{"formula": "tetragonal strontium nickel tantalum oxide Sr2NiTaO6", "sg": "I4/m, No. 87", "xc": "WC", "density of states within about 0.4 eV of the Fermi level [states/eV per atom]": 0.176, "spin polarisation near the Fermi level [%]": 57.94, "largest spin moment on one atom [μB]": 0.813}
{"formula": "tetragonal SrTiPt2Al intermetallic", "sg": "I-4m2, No. 119", "xc": "r2SCAN", "lattice constant a [Å]": 4.199, "lattice constant c [Å]": 11.48}